Simulation summary

PtFe<sub>3</sub>BaSb<sub>12</sub> (R-3), temperature: 300, grain: 50; Boltzmann equation in PET-MAD, on a structure that the potential relaxed and DFT didn't; relative weight of the Wigner coherence term in κ<sub>lat</sub> at room temperature (BTE with an ML interatomic potential): 2.34 %; four-phonon scattering fraction for heat-carrying phonons at room temperature (BTE, MLIP): 4.6 %; phonon mean free path at which the normalized cumulative κ<sub>L</sub> reaches 0.5 (BTE with an MLFF, T = 300 K): 123.6 nm; lattice contribution to the a-axis thermal conductivity at room temperature (MLFF + BTE): 7.39 W/mK; MLIP-based phonon thermal conductivity in the b direction at room temperature from Boltzmann transport theory: 7.39 W/mK; c-axis lattice thermal conductivity at room temperature from the Boltzmann transport equation with a machine-learned potential: 7.48 W/mK
(Se2S2)(SO3F)2 (P-1); an optimally tuned hybrid (PBE-based, with a spin-orbit correction); calculated E<sub>g</sub>^dir − E<sub>g</sub> (optimally tuned hybrid): 0.07 eV
WMgHoLiN<sub>4</sub> (Pc); DFT-PBEsol; maximum longitudinal piezoelectric constant e<sub>33</sub>: 2.45 C/m2; maximum longitudinal piezoelectric strain coefficient: 46.3 pC/N; g<sub>33</sub>,max: 185.4 mV m/N; largest shear piezoelectric strain constant: 60.4 pC/N; d<sub>h</sub>: 15.0 pC/N; maximum electromechanical coupling coefficient k_t²: 28.5 %
Ti<sub>4</sub>AgLaBa<sub>2</sub>O<sub>12</sub> (I4/mmm), (110) face; DFT-r2SCAN; specific surface energy: 1.18 J/m^2